Calculated properties

| Compound | Space group | Case | Theory | Remark | Result |
|---|---|---|---|---|---|
| RuB2 | Pmmn | (110) surface, 4.9 Å film | MS0 | - | density of states within about 0.2 eV of the Fermi energy 0.357 states/eV per atom |
| Co2Ir | P-6m2, No. 187 | - | r2SCAN | not the ground state | density of states within about 0.2 eV of the Fermi energy 0.807 states/eV per atom; spin polarization near the Fermi level -44.55 %; max. atomic spin moment ms 2.090 μB |
| Al2Y6C | Fm-3m, No. 225 | - | HISS | - | density of states within about 0.2 eV of the Fermi energy 0.655 states/eV per atom |
| Al3Ru2Mg | P4/mmm, No. 123 | - | r2SCAN | - | density of states within about 0.2 eV of the Fermi energy 0.200 states/eV per atom |